| compound | functional | remark | nearest-neighbor Cu distance at the lowest-energy site [Å] | height h at the preferred adsorption site, above the top atom of the clean surface [Å] | atoms-in-molecules (AIM) charge at the lowest-energy site [e] | magnitude of the adatom's Hirshfeld magnetic moment (spin only) at the lowest-energy site [μB] |
|---|---|---|---|---|---|---|
| isolated W adatom on strained Cu(110) (in-plane ε_xx = ε_yy = −3%) | r²SCAN+rVV10 | the adatom is metastable, as it's lower once it enters or rearranges the surface; the adatom is partly embedded, or the surface buckles under it | 2.45 | 0.70 | 0.43 | 1.99 |